{"compound": "Ga-Zn-O in the amorphous phase (Ga:Zn at. ratio 5:1)", "system": "O atom (bonded to 3 Ga; 2.91 Å from the defect) at an O vacancy holding two H (charge 0; as two H on metals; the missing O was bonded to 3 Ga; nearest metals Ga at 1.8 Å, Ga at 2.1 Å, Ga at 2.2 Å, Ga at 3.1 Å and Zn at 3.4 Å)", "method": "HSE06 on r²SCAN geometries", "remark": "such values missed their lab check; a learned potential made the glass", "quadrupole coupling C_Q of ¹⁷O [MHz]": 4.99}
{"compound": "amorphous In-Ga oxide (In:Ga = 2:1)", "system": "O atom (bonded to 3 In and 1 Ga at 1.95 to 2.43 Å), defect-free, quenched sample 5", "method": "HSE06 on r²SCAN geometries", "remark": "such values missed their lab check; a learned potential made the glass; the sign means little, as η is near 1", "quadrupole coupling C_Q of ¹⁷O [MHz]": -2.30}
{"compound": "In-Ga-O in the amorphous phase (In:Ga at. ratio 1:5)", "system": "O atom (bonded to 1 In and 2 Ga; 3.64 Å from the defect) (the lower in coupling of 2 such) at interstitial H (charge -1; as a hydroxyl; nearest metals Ga at 2.2 Å, In at 2.6 Å, Ga at 2.8 Å, Ga at 2.8 Å and Ga at 3.1 Å)", "method": "r2SCAN meta-GGA", "remark": "such values missed their lab check; a learned potential made the glass; metals trap two of the electrons, and in HSE06 such forms are almost never as stable as charge +1; includes a lasting rearrangement of the glass", "quadrupole coupling C_Q of ¹⁷O [MHz]": 3.77, "field-gradient asymmetry η": 0.31}